crystal; system; theory; remark; result
MoO2(CH3)Br* dissociation into MoO2Br* and CH3* on Mo(321); -; rev-vdW-DF2; this method puts whole depositions too far uphill; energy of reaction with all species adsorbed separately -0.71 eV
CH2CHCHCH2(a) → CH2CHCHCH(a) + H(a) on the Al-terminated (001) face of θ-CuAl2; -; optB88-vdW//rev-vdW-DF2; not checked against measurements; energy of reaction with all species adsorbed separately 0.46 eV
HCHO* → CH2* + O* on Rh(211); -; rev-vdW-DF2; not checked against measurements; energy of reaction with all species adsorbed separately -0.28 eV
the reaction CH3CH(CH3)NC(CH3)NC(CH3)CH3* + O* → CH3CH(CH3)NC(CH3)NC(CH2)CH3* + OH* on Cu(111); -; rev-vdW-DF2; not checked against measurements; energy of reaction with all species adsorbed separately -0.72 eV
hydroxylated (-111) surface of monoclinic ZrO2, with 4.5 bridging OH groups per nm²; "reaction O-H* + Ru(EtCp)2 → O-Ru(EtCp)* + EtCpH (Ru(EtCp)2 = bis(ethylcyclopentadienyl)ruthenium) at a full inhibitor layer of butanal (bound by butanal + H* → C4H9O*; 3.0 per nm²), less one molecule per cell,, 1.33 nm² cell"; rev-vdW-DF2//r2SCAN+rVV10; not checked against measurements; ΔE, separated reactants → adsorbed products 1.34 eV
C2H4* dissociation to 2 CH2* on the N/Ti termination of TiN(100); -; optB88-vdW//rev-vdW-DF2; not checked against measurements; energy of reaction with all species adsorbed separately 2.01 eV
splitting of CH3CH(CH3)NCHCHNC(CH2)CH3* into CH3CH(CH3)NCHCHN* + CH3CCH2* on the mixed nickel/silicon-terminated NiSi(111) surface; -; r2SCAN+rVV10//rev-vdW-DF2; not checked against measurements; energy of reaction with all species adsorbed separately -0.43 eV
Ir(C2H5)Cl2* dissociation into IrCl2* and C2H5* on Ir(111); -; optB88-vdW//rev-vdW-DF2; "this method puts whole depositions too far uphill; a bond is so stretched that an adsorbate may be little more than its pieces"; energy of reaction with all species adsorbed separately -0.23 eV
the reaction CHCHC(O)CHC* → CCHC(O)CHC* + H* on Ru(0001); -; RPBE//rev-vdW-DF2; not checked against measurements; energy of reaction with all species adsorbed separately -0.27 eV
Si0.5Ge0.5(100)-(2×1) with the dangling bond of each dimer atom saturated by one H; reaction Mo(CO)6 → Mo(CO)5* + CO, 1.22 nm² cell; HSE06-D3(BJ)//r2SCAN+rVV10; "not checked against measurements; one random arrangement of the alloy"; "ΔE, separated reactants → adsorbed products 0.04 eV; E(separated products) − E(separated reactants) 0.28 eV; desorption energy of the gaseous by-product 0.24 eV"
the reaction SiH3CH2CHCH2* → SiH2CH2CHCH2* + H* on Si-terminated NiSi2(111); -; r2SCAN+rVV10//rev-vdW-DF2; not checked against measurements; energy of reaction with all species adsorbed separately -0.85 eV
formation of CO* and OH* from COOH* on (021)-oriented C49-TiSi2 with silicon termination (axis convention a < c < b); -; RPBE//rev-vdW-DF2; not checked against measurements; energy of reaction with all species adsorbed separately -0.74 eV
hydroxylated (0001) surface of α-Al2O3 with a bridging OH density of 15.3 nm⁻²; "reaction O-H* + O-ZrCl3* → (O)2ZrCl2* + HCl (later ligand exchange; following O-H* + ZrCl4 → O-ZrCl3* + HCl; the grafted Zr is bonded to one O and two OH of the surface), 1.37 nm² cell"; rev-vdW-DF2//r2SCAN+rVV10; not checked against measurements; energy change of reaction to the separated products at the most favorable site identified 1.63 eV
Ge(001) 2×1 surface without co-adsorbates; "reaction GeH3* → GeH2* + H* (decomposition of an adsorbed fragment; the group's H moves to a surface Ge atom that is bonded to its site, and its Ge atom bonds to a surface Ge atom that is bonded to its site) at neighbouring atoms of two dimers in one row (Ge-GeH3 and Ge-H), 2.56 nm² cell"; HSE06-D3(BJ)//r2SCAN+rVV10; not checked against measurements; reaction energy for forming the product at the most favorable site found -0.32 eV
splitting of Ir(PF3)2* into Ir(PF3)* + PF3* on the mixed aluminum/iridium-terminated IrAl(110) surface; -; RPBE//rev-vdW-DF2; this method puts whole depositions too far uphill; energy of reaction with all species adsorbed separately 0.06 eV
α-cristobalite SiO2(101) with 4.9 Cl per nm²; "reaction SiMe3(NMe2) → SiMe3* + NMe2* (opening one of the surface's Si-O bonds; SiMe3(NMe2) = (dimethylamino)trimethylsilane), 1.63 nm² cell"; rev-vdW-DF2//r2SCAN+rVV10; not checked against measurements; ΔE, separated reactants → adsorbed products 2.25 eV